First-principles data

DFT-r2SCAN gives monoclinic Ti₆NbAl₃ (space group P2₁/m) a formation energy per atom of -0.28 eV per atom.

DFT-r2SCAN gives trigonal CsKPaF₆ (space group P-31c) a formation energy per atom of -3.65 eV per atom.

r²SCAN+rVV10 predicts that Ba6AsS2Cl3 (space group C2/m) has a formation energy per atom of -2.26 eV per atom.

r²SCAN+U predicts that V2O3(OH) (space group Pm) has a formation energy per atom of -2.19 eV per atom.